DFT results

RPBE//r²SCAN+rVV10 gives the etch step (*Ge)(*Si)GeF2 + F2(g) → (*Ge)GeF3 + *SiF (F2 breaking the Ge-Si back bond; once the site has reacted with 1 F2) on F/Si₀.₅Ge₀.₅(100)-(2×1) at a coverage of one F on each dimer atom (the Ge whose 2.40 Å bond is severed, initially bonded to F (1.72, 1.78 Å), Si (2.40 Å) and Ge (2.43 Å), simulation cell of 1.22 nm²) (remark: not checked against measurements; a ligand bridges two atoms, which the equation doesn't show; one random arrangement of the alloy; other bonds change too) a ΔE (separated reactants → product) of -4.94 eV.
r²SCAN predicts that Ni solute atom at the Σ3 (112) symmetric tilt grain boundary about [11̄0] in fcc Rh (most compressed Rh substitutional site, solute coverage 1/0.71 nm⁻²) (remark: this method missed its lab check) has a solute binding energy relative to a substitutional site in bulk Rh, negative if bound of -0.01 eV.
r²SCAN ΔSCF on r²SCAN+rVV10 geometries predicts that an N atom (in C2H6N; bonded to 2 C, and to Si of the surface) of reacted Sn(NMe2)4 (split into C6H18N3Sn (on Ni and Si) and C2H6N (on Si)) on bare NiSi(010), in the setting Pnma, whose b is the shortest axis (coverage 0.44 per nm²) (remark: its lab check passed, but had no case like this; the thin slab distorts; the surface is metastable, as it has a lower form; other products may be lower) has a N 1s core-level binding energy relative to EF (calibrated against one experimental peak) of 398.25 eV.
ωB97X-D3(BJ) gives the product complex of the gas-phase reaction Mo(N(CH3)2)4 + Si(OH)(NH2)3 → Mo(OSi(NH2)3)(N(CH3)2)3 + HN(CH3)2 (singlet; second reactant: a molecular model of a silanol on nitride; surface modeled: silicon nitride) (remark: spin-contaminated) an entropy relative to the separated reactants at 298 K and 1 bar of -221.0 J/(mol K), an internuclear distance R(Mo–N) of the additional bond between the two reactant fragments of 2.37 Å, a Mayer bond index of the additional Mo–N bond joining the two reactants of 0.35, a sum of Hirshfeld charges on the atoms of the first reactant of 0.15 e and an absolute net spin density on the first-reactant fragment of 0.02.